An ordered monolayer of the phosphonic acid C4H11O3P (R-PO(OH)2 → RPO3* + H2, R = butyl) on clean Cu(111) single-crystal surface (grafting density 5.21 molecules/nm², 2 per simulation cell) was studied in BEEF-vdW on rev-vdW-DF2 geometries (remark: this kind of calculation missed its lab check; such changes were mostly too negative; includes a rearrangement of the surface; without spin, though the layer may be magnetic), where its Φ_coated − Φ_uncoated equals -0.31 eV.
An ordered monolayer of the carboxylic acid C12H24O2 (R-COOH → RCOO* + ½ H2, R = undecyl) on clean W(110) single-crystal surface (grafting density 4.72 molecules/nm², 1 per simulation cell) was studied in rev-vdW-DF2 (remark: this kind of calculation missed its lab check; such changes were mostly too negative), where its Φ_coated − Φ_uncoated equals -2.16 eV.
Within rev-vdW-DF2, an ordered monolayer of the silanetriol C4H12O3Si (O-H* + R-Si(OH)3 → O-Si(OH)2R* + H2O, R = butyl) on OH-terminated α-quartz SiO₂(0001) with 9.7 geminal OH groups per nm² (grafting density 4.87 molecules/nm², 1 per simulation cell) (remark: this kind of calculation missed its lab check; such changes were mostly too negative; the silanes aren't cross-linked; includes a rearrangement of the surface) is found to have a Φ_coated − Φ_uncoated (step in E_vac at zero band bending) of -1.43 eV.
Within BEEF-vdW on rev-vdW-DF2 geometries, an ordered monolayer of the alcohol C12H26O (R-OH → RO* + H*, R = dodecyl, H* on a surface anion) on uncoated Cu₂O(111) substrate (grafting density 4.84 molecules/nm², 3 per simulation cell) (remark: this kind of calculation missed its lab check; such changes were mostly too negative; a non-stoichiometric surface may be more stable; not every molecule is bonded to the surface; protons moved, so the layer isn't quite the equation's product; includes a rearrangement of the surface) is found to have a Φ_coated − Φ_uncoated (step in E_vac at zero band bending) of -1.54 eV.
An ordered monolayer of the amine C4H11N (R-NH2 → RNH2*, R = butyl) on bare m-ZrO₂(-111) surface (grafting density 4.51 molecules/nm², 2 per simulation cell) was studied in rev-vdW-DF2 (remark: this kind of calculation missed its lab check; such changes were mostly too negative), where its Φ_coated − Φ_uncoated (step in E_vac at zero band bending) equals -2.51 eV.
An ordered monolayer of the phosphonic acid C4H11O3P (R-PO(OH)2 → RPO3* + H2, R = butyl) on clean Ru(0001) single-crystal surface (grafting density 3.97 molecules/nm², 1 per simulation cell) was studied in r2SCAN+rVV10 on rev-vdW-DF2 geometries (remark: this kind of calculation missed its lab check; such changes were mostly too negative), where its Φ_coated − Φ_uncoated equals -1.08 eV.
An ordered monolayer of the thiol C2H6S (R-SH → RS* + H*, R = ethyl, H* on a surface anion) on bare α-Al₂O₃(0001) slab (grafting density 5.11 molecules/nm², 1 per simulation cell) was studied in optB88-vdW on rev-vdW-DF2 geometries (remark: this kind of calculation missed its lab check; such changes were mostly too negative), where its Φ_coated − Φ_uncoated (step in E_vac at zero band bending) equals 0.53 eV.
An ordered monolayer of the phosphonic acid C11H25O4P (R-PO(OH)2 → RPO3H* + ½ H2, R = 11-hydroxyundecyl) on bare Mo(110) (4.09 molecules per nm², 2 per cell) was studied in rev-vdW-DF2 (remark: this kind of calculation missed its lab check; such changes were mostly too negative), where its Φ_coated − Φ_uncoated equals -1.91 eV.
An ordered monolayer of the thiol C8H18S (R-SH → RS* + H*, R = octyl, H* on a surface anion) on bare rutile TiO2(110) (grafting density 5.23 molecules/nm², 2 per simulation cell) was studied in optB88-vdW on rev-vdW-DF2 geometries (remark: this kind of calculation missed its lab check; sensitive to the slab's thickness; such changes were mostly too negative; not every molecule is bonded to the surface; protons moved, so the layer isn't quite the equation's product), where its Φ_coated − Φ_uncoated (step in E_vac at zero band bending) equals -1.63 eV.
An ordered monolayer of the phosphonic acid C18H39O3P (R-PO(OH)2 → RPO3H* + H*, R = octadecyl, H* on a surface anion) on bare m-HfO₂(001) surface (grafting density 3.79 molecules/nm², 1 per simulation cell) was studied in optB88-vdW on rev-vdW-DF2 geometries (remark: this kind of calculation missed its lab check; such changes were mostly too negative), where its Φ_coated − Φ_uncoated (step in E_vac at zero band bending) equals -1.55 eV.
Within optB88-vdW on rev-vdW-DF2 geometries, an ordered monolayer of the phosphonic acid C18H39O3P (R-PO(OH)2 → RPO3H* + H*, R = octadecyl, H* on a surface anion) on bare wurtzite ZnO(10-10) (2.39 molecules per nm², 2 per cell) (remark: this kind of calculation missed its lab check; such changes were mostly too negative; protons moved, so the layer isn't quite the equation's product) is found to have a Φ_coated − Φ_uncoated (step in E_vac at zero band bending) of -0.35 eV.
An ordered monolayer of the thiol C2H6S (R-SH → RS* + ½ H2, R = ethyl) on clean Ta(110) single-crystal surface (grafting density 5.21 molecules/nm², 2 per simulation cell) was studied in rev-vdW-DF2 (remark: this kind of calculation missed its lab check; such changes were mostly too negative), where its Φ_coated − Φ_uncoated equals -2.47 eV.
Within BEEF-vdW on rev-vdW-DF2 geometries, an ordered monolayer of the alkene C14H28 (Si-H* + R-CH=CH2 → Si-CH2CH2R*, R = dodecyl) on Si(111):H (1 H per topmost Si) (grafting density 3.91 molecules/nm², 2 per simulation cell) (remark: this kind of calculation missed its lab check; such changes were mostly too negative) is found to have a Φ_coated − Φ_uncoated (step in E_vac at zero band bending) of -0.75 eV.
Within r2SCAN+rVV10 on rev-vdW-DF2 geometries, an ordered monolayer of the amine C8H19N (R-NH2 → RNH2*, R = octyl) on bare Co(0001) (5.44 molecules per nm², 2 per cell) (remark: this kind of calculation missed its lab check; such changes were mostly too negative) is found to have a Φ_coated − Φ_uncoated of -3.29 eV.
An ordered monolayer of the phosphonic acid C12H27O3P (R-PO(OH)2 → RPO3H* + H*, R = dodecyl, H* on a surface anion) on bare m-WO₃(001) surface (grafting density 3.69 molecules/nm², 2 per simulation cell) was studied in r2SCAN+rVV10 on rev-vdW-DF2 geometries (remark: this kind of calculation missed its lab check; such changes were mostly too negative; protons moved, so the layer isn't quite the equation's product), where its Φ_coated − Φ_uncoated (step in E_vac at zero band bending) equals -2.05 eV.
Within r2SCAN+rVV10 on rev-vdW-DF2 geometries, an ordered monolayer of the phosphonic acid C12H27O3P (R-PO(OH)2 → RPO3H* + ½ H2, R = dodecyl) on uncoated TiN(100) substrate (grafting density 3.74 molecules/nm², 1 per simulation cell) (remark: this kind of calculation missed its lab check; such changes were mostly too negative) is found to have a Φ_coated − Φ_uncoated of 0.60 eV.